r2SCAN+rVV10 predicts that Co3GeTe4 (I-42m, tetragonal) has a magnetization M of 0.88 μB/atom. SCAN predicts that KCsSe (P4/nmm, tetragonal) has an energy at which optical absorption first reaches 10 per micrometre of 3.507 eV, a reflectance R at λ = 589 nm of 12.36 %, an index of refraction at 589 nm of 2.084, an imaginary part of the refractive index at 589 nm of 0.000, an index of refraction at 193 nm of 1.241 and an imaginary part of the refractive index at 193 nm of 1.043. PET-OMat-S (machine-learned potential) gives Al6Cu6Ti (Immm, orthorhombic) a volume of 13.9 Å³ per atom. r²SCAN gives EuSe2 (europium diselenide) (I4/mmm, tetragonal) a volume of 24.7 Å³ per atom. r²SCAN predicts that CrTi5 (Cmmm, orthorhombic) (+4.5% shear strain between [001] and [010]) has a ⟨dNN⟩ of 2.585 Å, a shortest bond length from Ti to its first coordination sphere of 2.397 Å and a maximum first-shell Ti–neighbour separation r_max of 3.387 Å. r²SCAN gives a two-dimensional structure of SnCdSeTe (remark: doubtful) an electron affinity (EA) of 4.50 eV. OFR2 gives Pb2MgZnS4 (Pmmm) (remark: doubtful: it includes the strain energy of another functional's geometry) a formation enthalpy of -0.66 eV/atom. r²SCAN predicts that AlAgGeO4 (I-4, tetragonal) has a calculated VBM–CBM gap of 1.17 eV. HSE06 gives AuSc3O6 (P-1, triclinic) a calculated VBM–CBM gap of 3.51 eV. TPSS gives MoTiNb2 (P4/mmm, tetragonal) an electronic DOS in a window of about ±0.2 eV centered on the Fermi energy of 1.348 states/eV per atom and an avg. Fermi velocity vF of 3.852 10⁵ m/s. HSE06 predicts that SrAu2SnSe4 (I222) (at 4 GPa) has a calculated VBM–CBM gap of 0.85 eV. PBEsol predicts that rock-salt indium monoarsenide (Fm-3m, cubic) (at 4 GPa) has an electronic DOS in a window of about ±0.2 eV centered on the Fermi energy of 0.531 states/eV per atom and an avg. Fermi velocity vF of 8.755 10⁵ m/s.